harmonic transition-state theory on optB88-vdW//rev-vdW-DF2 gives C–H bond scission in C5H6* to give C5H5* and H* on Ir(111) (remark: the same calculation in rev-vdW-DF2 missed its lab check on barriers) a log10 of the forward rate constant in s⁻¹ (200 °C) of 7.0, a log10 of the forward rate constant in s⁻¹ (300 °C) of 8.1, a log10 of the forward rate constant in s⁻¹ (400 °C) of 8.9, a log10 of the backward rate constant in s⁻¹ (300 °C, per site at unit coverages) of 4.3 and a log10 of the reaction probability per collision from the gas (300 °C) of 0.0.